First-principles data

Compound	Space group	Case	Method	Remark	Result
amorphous oxide with a metal composition of In:Ga:Zn = 1:3:6	-	O atom (bonded to 1 In, 2 Ga and 1 Zn at 1.90 to 2.24 Å), defect-free, melt-quenched sample 5	r2SCAN with semicore states	such values missed their lab check; a learned potential made the glass	quadrupole coupling C_Q of ¹⁷O 1.93 MHz
amorphous oxide with a metal composition of In:Ga:Zn = 2:1:3	-	O atom (bonded to 1 In and 3 Zn; 3.50 Å from the defect) at an O vacancy holding one H (charge -1; as H on metal; the missing O was bonded to 1 In, 1 Ga and 1 Zn; nearest metals Zn at 1.7 Å, Ga at 1.7 Å, In at 2.3 Å, In at 2.8 Å and Zn at 3.2 Å)	LAK on r2SCAN geometries	such values missed their lab check; a learned potential made the glass; it may ionize in a larger cell; metals trap two of the electrons, and in HSE06 such forms are almost never as stable as charge +1	quadrupole coupling C_Q of ¹⁷O -2.33 MHz
GeH₄ on Ge(100)-(2×1) where every dimer carries one OH on one atom and one H on the other, the OH always on the same side of the row	-	adsorbed as the whole molecule, 0.78 per square nanometre	RPBE-D3//r2SCAN+rVV10	not checked against measurements	adsorption energy (negative if bound) -0.26 eV
wurtzite AlN	-	complex of a Zr dopant on an Al site and a Ti dopant on an Al site (Zr_Al–Ti_Al), charge +1, spin 1/2, about Cs symmetry, nucleus: Ti with 4 N at 1.94 to 2.07 Å, part of the defect and with the most spin	r2SCAN on HSE06 geometries	-	net spin on the atom (in its Voronoi cell) 0.746 electrons
wurtzite GaN	-	complex of the F interstitial and a Sc dopant on a Ga site (Fᵢ–Sc_Ga), net spin moment: 0 μB for charge +1, 1 μB for charge 0	HISS	the same atoms are lower as another defect; a lower electronic state was found; one charge is never the lowest (negative U); such values missed their lab check	relaxation energy (charge +1, from the geometry of charge 0) 2.05 eV
single H₂O (molecular or dissociated into 2 OH) in a-InZnO (In:Zn = 1:3)	-	-	DD-PBE0	a learned potential made the glass; not checked against measurements, and a related check on crystals missed; the sites that gave a value needn't be typical	standard deviation over sites beside voids of the energy as two hydroxyls less that as the whole molecule 0.14 eV
near-interface N_O in an a-HfO₂/a-In₃GaZn₂O₈ stack	-	interface 1, depth 0.5 Å into a-HfO₂, CN(Hf) = 2, CN(In) = 1, CN(Zn) = 1	HSE06 hybrid DFT	one site in one model; a metastable level; not converged with the cell's size; this method missed its lab check	transition level above valence band of amorphous In3GaZn2O8 (+2/-1) 1.32 eV
N2H4 adsorbed on Ir(100)	-	-	detailed balance with unit sticking on rev-vdW-DF2	this method missed its lab check on binding energies	log10 of the desorption rate constant in s⁻¹ (200 °C) -2.6; log10 of the desorption rate constant in s⁻¹ (300 °C) 0.9; log10 of the desorption rate constant in s⁻¹ (400 °C) 3.3
o-HfO₂	#29	W dopant on a Hf site (W_Hf), q = -2, S = 1, approximate C1 symmetry	DD-PBE0 on HSE06 geometries	this charge is never the stable one; the electron may be partly the host's own	net spin on all the Hf atoms 0.05 electrons; net spin on all the O atoms 0.41 electrons; net spin on all the W atoms 1.54 electrons
bare hexagonal La2O3(0001)	-	ordered monolayer of the amine C4H11N (R-NH2 → RNH2*, R = butyl), 2.99 molecules per nm², 2 per cell	rev-vdW-DF2	not checked against measurements	reaction energy per molecule (from the uncoated surface and the gas, negative if favourable) -0.99 eV; reaction energy per area (from the uncoated surface and the gas, negative if favourable) -3.0 eV/nm²
S_O substitutional defect near the interface of amorphous HfO₂ on 1L WS₂	-	at a depth of 1.3 Å in amorphous HfO₂ from interface 1, 3-fold coordinated by Hf	HISS	one site in one model; includes a wider rearrangement of the stack; the same calculation in HSE06 missed its lab check	transition level above valence band of monolayer WS2 (+2/0) 0.76 eV
rutile SnO₂	-	Co dopant on a Sn site (Co_Sn), charge 0, spin 1/2, about D2h symmetry, nucleus: Sn with 6 O at 2.05 to 2.08 Å, 3.15 Å from the atom with the most spin, mean of 2 alike	PBEsol on HSE06 geometries	-	net spin on the atom (in its Voronoi cell) -0.001 electrons
4H-SiC	-	In dopant on a C site (In_C), 4H polytype, hexagonal carbon site, q = +1, 2 unpaired spins	r2SCAN + T-matrix	not checked against measurements; the defect's scattering is probably a little low; a charged defect's resonance can depend on the cell's size; leaves out scattering by the defect's spin or reorientation	lowest resonant phonon-scattering frequency (sharp or broad, from the scattering phase shifts) 3.1 THz
cluster of 6 Bi atoms on a MoSe₂ monolayer	-	energetically best mounded or standing shape	r2SCAN+rVV10	-	shortest Bi-Bi distance within the cluster 3.02 Å; shortest distance to a surface Se atom 3.63 Å; net Bader charge on the cluster 0.23 e; net Hirshfeld spin moment on the cluster 0.0 μB; adhesion energy against the free cluster frozen in this shape (positive if bound) 1.07 eV
co-substituted antipolar Pbca-ZrO₂ with Al at a cation fraction of 3.12% and Cl at an anion fraction of 1.56%	-	zero pressure, one Zr₃₁AlO₆₃Cl SQS	r2SCAN+rVV10	not checked against measurements	shortest edge of the pseudocubic cell 5.030 Å; middle edge of the pseudocubic cell 5.090 Å; longest edge of the pseudocubic cell 5.273 Å
Si(111) surface with each topmost Si atom capped by one CH₃	-	surface Si atom (bonded to 3 Si, and to C of the adsorbate; 1.9 Å below the adsorbate-free surface's top heavy atom) beside reacted CF2 (turned into C2H3F2 (with CH3 from the slab, on Si)), at a coverage of 0.87/nm²	HSE06 ΔSCF on r2SCAN+rVV10 geometries	other products may be lower	core-level Si 2p3/2 binding energy (from the vacuum level of the adsorbate-free surface, calibrated to one measured line) 103.56 eV; core-level Si 2p3/2 binding-energy shift (relative to the substrate's own line) 0.41 eV